{"compound": "BiTeCl", "space_group": "P63mc", "method": "SevenNet-l3i5+D3(BJ) (machine-learned potential)", "cell volume per atom [A^3/atom]": 32}
{"compound": "NbWS4", "space_group": "P-6m2", "system": "P at the S position (next to 3 W), substituted fraction x = 1/16", "method": "PBE+D3(BJ)", "lattice constant a [Å]": 3.234, "cell parameter along the c axis [Å]": 11.87, "mean distance between the dopant and its 3 nearest neighbours [Å]": 2.429, "relative variation of the volume per atom [%]": -0.407}
{"compound": "ordered Sn0.5Ge0.5", "space_group": "R-3m", "system": "(0001)-oriented surface, 21.2-Å-thick slab passivated with hydrogen", "method": "PW91", "remark": "doubtful", "electronic density of states near the Fermi level (within about 0.2 eV) [states/eV per atom]": 0.026}
{"compound": "Ti3Sb", "space_group": "Pm-3n", "method": "PBEsol", "electronic density of states near the Fermi level (within about 0.4 eV) [states/eV per atom]": 1.528}
{"compound": "pyrite-type CoTe2", "system": "(1 1 0)-oriented surface, d_slab = 8.9 Å", "method": "PBE", "workfunction [eV]": 4.7}
{"compound": "zinc-blende CdSe", "system": "(1 1 0)-oriented surface, d_slab = 11.0 Å", "measured": "CdSe (P63mc): electron affinity = 4.95 eV (approximate value)", "method": "HSE06@PBE", "E_vac − E_CBM [eV]": 4.3}
{"compound": "HfTiV4H8", "space_group": "I-4", "method": "LDA", "remark": "doubtful: it includes the strain energy of another functional's geometry", "mixing enthalpy with respect to I41/a HfV2H4 and I41/a TiV2H4 [meV/atom]": 1.396}
{"compound": "Heusler Ni2MgSn", "system": "(1 1 0)-oriented surface, d_slab = 6.5 Å", "method": "PBEsol", "calculated electronic band gap [eV]": 0.0}
{"compound": "rhombohedral LiNbO3", "space_group": "R3c", "system": "(11-20)-oriented surface, d_slab = 7.8 Å", "method": "PBE", "ionisation energy [eV]": 7.2}
{"compound": "Cs4NCl", "space_group": "P-43m", "method": "r²SCAN", "cell volume per atom [A^3/atom]": 64}
{"compound": "YB6", "space_group": "Pm-3m", "system": "neutral vacancy on the B sublattice, 28-site supercell, μ_Y at the Y-rich limit", "method": "SevenNet-0 (machine-learned potential)", "defect formation energy [eV]": 0.5}
{"compound": "Ge6S3Se2Te", "space_group": "P3m1", "system": "neutral Te-on-S antisite defect (site 2 of 3), 36-atom simulation cell", "method": "PBEsol", "calculated largest energy gap near the Fermi level [eV]": 0.242, "calculated occupied-unoccupied gap [eV]": 0.242}
{"compound": "MgIn2S4", "space_group": "I41/amd", "system": "Ag at the Mg position, substituted fraction x = 1/4", "method": "PBEsol", "substitution energy E_sub [eV]": 3.3}
{"compound": "ZrTe5", "space_group": "Cmcm", "system": "isolated sheet, 2-layer", "measured": "ZrTe5 (Cmcm): band gap = 0.08 eV (monolayer, 2D topological insulator gap, at surface step edge)", "method": "PBEsol", "remark": "doubtful: the gap is so narrow that the bands may be crossed or inverted", "calculated electronic band gap [eV]": 0.1}
{"compound": "CuAu-ordered GaAs0.5P0.5", "space_group": "P-4m2", "method": "PET-OMAD-S (machine-learned potential)", "compression modulus [GPa]": 71}
{"compound": "Ca4P2O", "space_group": "I4/mmm", "system": "(1 0 0)-oriented surface, d_slab = 9.0 Å", "method": "PBE+D3(BJ)", "ionisation energy [eV]": 2.9}